We ran r2SCAN+SOC on neutral antisite Sb on the Br sublattice in hexagonal La5Sb3Br [P6_3/mcm, No. 193] (36 atoms per supercell) and found that its near-Fermi-level density of states (DOS, window half-width ≈ 0.4 eV) is 0.747 states/eV per atom.
We ran GAM on monoclinic Au2Ag8Zn [C2/m, No. 12] and found that its near-Fermi-level density of states (DOS, window half-width ≈ 0.4 eV) is 0.261 states/eV per atom.
We ran vdW-DF2 on a neutral O vacancy (site 2 of 5) in Sn3GeO5 [P21] (36-atom cell, from the pure elements) and found that its energy of formation is 3.09 eV.
When a B-on-Ge substitution (site 3 of 10) in monoclinic Sn2Ge5 [Cm, No. 8] (sublattice concentration 1/30) is calculated with r2SCAN, the near-Fermi-level density of states (DOS, window half-width ≈ 0.4 eV) is 0.094 states/eV per atom.
When the (110) surface of ZrTiFe2 [P4/mmm] (8.5 Å film) is calculated with HSE06, the calculated electronic band gap is 0.00 eV.
We ran HSE06 on trigonal Pt2ZnGe2 [P-3m1, No. 164] and found that its calculated electronic band gap is 0.00 eV.
We ran LDA on orthorhombic TiSnS4(110) surface [Imma, No. 74] (film 5.0 angstroms in thickness) and found that its surface energy σ is 0.48 J m⁻².
When a Ge-on-S substitution in 1T-hafnium(IV) sulfide [P-3m1, No. 164] (5.56% Ge doping) is calculated with DD-RSH-CAM, the calculated largest Eg near the Fermi energy is 0.381 eV and the calculated ε(lowest unoccupied) − ε(highest occupied) is 0.000 eV. Measurements on undoped HfS2 (P-3m1) find a band gap of 1.96 eV (indirect).
We ran PBEsol on CaMgAgGa [F-43m] and found that its near-Fermi-level density of states (DOS, window half-width ≈ 0.4 eV) is 0.439 states/eV per atom.
We ran r2SCAN on a neutral Ca vacancy (site 1 of 3) in Ca5Ga3 [Fmmm] (32-atom cell, Ga-rich) and found that its energy of formation is 0.74 eV.
We ran optPBE-vdW on monoclinic Y5Sc3As4P4 [C2/m, No. 12] and found that its enthalpy of formation is -1.58 eV per atom.
When monoclinic Na2TlAs [P2_1/m, No. 11] is calculated with r2SCANh, the calculated largest Eg near the Fermi energy is 0.902 eV and the calculated ε(lowest unoccupied) − ε(highest occupied) is 0.902 eV.
We ran PBEsol+DMFT on a Cr-on-Ga substitution in tetragonal digallium pentatelluride [I4/m, No. 87] (sublattice concentration 1/8) and found that its largest long-lived d-shell local moment in the paramagnetic state is 3.670 μ_B and its largest instantaneous d-shell moment m_inst is 3.844 μ_B.
We ran BEEF-vdW on tetragonal BaMg3La2 [P4/mmm, No. 123] (remark: doubtful: it includes the strain energy of another functional's geometry) and found that its enthalpy of formation is -0.09 eV per atom.
We ran HSE12s on tetragonal Co4PdSe8 [I-4m2, No. 119] and found that its near-Fermi-level density of states (DOS, window half-width ≈ 0.4 eV) is 0.330 states/eV per atom.
We ran rMS-RPBEl on Zr4FeGa [P4/mcc] and found that its near-Fermi-level density of states (DOS, window half-width ≈ 0.4 eV) is 1.157 states/eV per atom.
We ran LDA on monoclinic MnPtSe3S [Pm, No. 6] and found that its calculated electronic band gap is 0.00 eV.
When rhombohedral AcFBrI [R3m, No. 160] is calculated with HSE06+D3(BJ), the calculated direct gap Eg,dir is 4.599 eV.
When the (100) surface of Ir5Co4 [I4/mmm] (7.8 Å film) is calculated with SOGGA (remark: not the ground state), the net magnetic moment μ is 0.83 μB per atom.
We ran PBEsol on a P-on-S substitution (site 6 of 8) in monoclinic CdZn7S8 [Pm, No. 6] (sublattice concentration 1/16) and found that its calculated largest Eg near the Fermi energy is 1.415 eV and its calculated ε(lowest unoccupied) − ε(highest occupied) is 0.000 eV.
When tetragonal AgFeRh4AlGa [I-4m2, No. 119] is calculated with r2SCAN, the near-Fermi-level density of states (DOS, window half-width ≈ 0.4 eV) is 0.441 states/eV per atom, the spin polarization near EF is -20.05 % and the maximum atom-resolved spin moment is 3.386 μ_B.
We ran PBEsol on neutral antisite vanadium on the Ru sublattice in tetragonal V2MoRu [P4/mmm, No. 123] (32 atoms per supercell) and found that its near-Fermi-level density of states (DOS, window half-width ≈ 0.4 eV) is 0.634 states/eV per atom.
When tetragonal CaIrGa3 [I4mm, No. 107] is calculated with r2SCAN-L, the near-Fermi-level density of states (DOS, window half-width ≈ 0.2 eV) is 0.474 states/eV per atom.
When the (101) surface of La6Sn3O2 [I4/mmm] (14.3 Å film) is calculated with BEEF-vdW (remark: doubtful: it includes the strain energy of another functional's geometry), the surface energy σ is 0.76 J m⁻².